* 2H-MoTe2 (P63/mmc), interstitial Co: r²SCAN+rVV10 with HSE06 band edges (remark: a lower state may be missing; such peaks were too low in GaN) peak photon energy emitted if electron capture by the +1 charge state is radiative 0.70 eV
* hafnium silicate (HfSiO₄) (I4₁/amd), Sc(Hf): r²SCAN with HSE06 band edges + a polaron self-interaction correction (remark: such peaks were too low in GaN; this method missed its lab check on levels) peak photon energy emitted if electron capture by the 0 charge state is radiative 5.21 eV
* Al₂SbAs (P-4m2), F(Sb), an ordered alloy: r²SCAN+rVV10 with HSE06 band edges (remark: such peaks were too low in GaN) peak photon energy emitted if electron capture by the +2 charge state is radiative 0.55 eV
* zircon (ZrSiO₄), Znᵢ: r²SCAN with HSE06 band edges (remark: a lower state may be missing; a charge may not be stable; such peaks were too low in GaN) peak emission energy Eem for hole capture at charge +1 (if radiative) 3.97 eV
* Al₇BN₈ (Cm), Ru(Al), an ordered alloy, on the 4b site with 4 N neighbours at a mean 1.90 Å: r²SCAN with HSE06 band edges (remark: such peaks were too low in GaN) peak photon energy emitted if electron capture by the +1 charge state is radiative 1.77 eV
* zinc-blende GaP (F-43m), Nb on Ga's site: r²SCAN with HSE06 band edges (remark: such peaks were too low in GaN) peak photon energy emitted if electron capture by the +1 charge state is radiative 1.55 eV
* MgAl2O4 spinel (Fd-3m), Mn on Mg's site: r²SCAN with HSE06 band edges (remark: such peaks were too low in GaN; this method missed its lab check on levels) peak photon energy emitted if electron capture by the +1 charge state is radiative 3.31 eV
* HZO (HfZrO₄) (Cmmm), Pdᵢ: r²SCAN with HSE06 band edges (remark: a lower state may be missing; a charge may not be stable; such peaks were too low in GaN) peak photon energy emitted if electron capture by the +2 charge state is radiative 1.36 eV
* B-Nb2O5 (C2/c), Ni on Nb's site: r²SCAN with HSE06 band edges (remark: a charge may not be stable; such peaks were too low in GaN; this method missed its lab check on levels) peak photon energy emitted if electron capture by the -2 charge state is radiative 1.10 eV
* zinc oxide (ZnO), Ru(Zn): r²SCAN with HSE06 band edges (remark: such peaks were too low in GaN) peak emission energy Eem for hole capture at charge +1 (if radiative) 0.96 eV
* MgZnO₂ (Pmc2₁), Ba(Mg), an ordered alloy: r²SCAN with HSE06 band edges + a polaron self-interaction correction (remark: such peaks were too low in GaN) peak photon energy emitted if electron capture by the +1 charge state is radiative 2.71 eV
* rhombohedral lanthanum aluminate (R-3c), W(Al): r²SCAN with HSE06 band edges (remark: such peaks were too low in GaN) peak emission energy Eem for hole capture at charge +2 (if radiative) 2.08 eV
* MgZnSe₂ (P-4m2), Ge(Mg), an ordered alloy: r²SCAN+rVV10 with HSE06 band edges (remark: such peaks were too low in GaN) peak emission energy Eem for hole capture at charge 0 (if radiative) 1.18 eV
* 1T-HfS2 (P-3m1), Mn on Hf's site: r²SCAN+rVV10 with HSE06 band edges (remark: such peaks were too low in GaN; this method missed its lab check on levels) peak emission energy Eem for hole capture at charge -1 (if radiative) 0.55 eV
* Ge₄Se₃S (P-1), Pdᵢ, an ordered alloy: r²SCAN+rVV10 with HSE06 band edges (remark: a lower state may be missing; such peaks were too low in GaN) peak photon energy emitted if electron capture by the +2 charge state is radiative 1.05 eV
* luzonite Ga₃AlAs₄, Ta(Al), an ordered alloy: r²SCAN with HSE06 band edges (remark: such peaks were too low in GaN) peak photon energy emitted if electron capture by the +1 charge state is radiative 0.92 eV